DFT results

RPBE gives orthorhombic LiMgFeH7 (space group Pmn2_1, No. 31) (compare: mixture) a bandgap computed using the RPBE functional of 2.13 eV.

r2SCAN+rVV10 gives orthorhombic Ag2HgP2 (space group Cmcm, No. 63) a bulk modulus K of 67 GPa.

r²SCAN gives Li5AuO4 (space group C2/m) an atomic volume of 10.2 Å^3/atom.

HSE gives monoclinic Ba2TeSe3 (space group Pc, No. 7) a calculated direct band gap of 1.49 eV.